Simulation summary

a-SiO₂ with an OH site density of 4.1 sites/nm², reaction O-[C8H11O2Si]* + HfCl4 → O-HfCl3* + [C8H11O2Si]Cl at a full inhibitor layer of trimethoxy(phenyl)silane (bound by SiPh(OMe)3 + H* → SiC8H11O2* + CH4O; 2.1 per nm²), less one molecule per cell,, 1.45 nm² cell, gas at 10 Pa / transition-state theory on HSE06-D3(BJ)//r2SCAN+rVV10 (remark: not checked against measurements; one patch of a glass that a learned potential made; the reference layer relaxed to a lower form; the slab has a lower form; with estimated vibrations) / log10 of the net rate per site in s⁻¹, ignoring competing reactions (150 °C) -16.5 / log10 of the net rate per site in s⁻¹, ignoring competing reactions (250 °C) -10.9 / log10 of the net rate per site in s⁻¹, ignoring competing reactions (350 °C) -8.5
a-Al₂O₃ with an OH site density of 7.2 sites/nm², reaction [C6H5O]* + MoO2Cl2 → Cl* + [C6H5O]MoO2Cl at a full inhibitor layer of phenol (bound by phenol + OH* → C6H5O* + H2O; 3.6 per nm²), 1.11 nm² cell, gas at 10 Pa / transition-state theory on rev-vdW-DF2//r2SCAN+rVV10 (remark: not checked against measurements; from a constrained structure, not a true saddle; one patch of a glass that a learned potential made; the products lie above the transition state; the slab has a lower form; with estimated vibrations) / log10 of the net rate per site in s⁻¹, ignoring competing reactions (250 °C) -4.1 / log10 of the net rate per site in s⁻¹, ignoring competing reactions (400 °C) -3.5 / log10 of the net rate per site in s⁻¹, ignoring competing reactions (550 °C) -3.0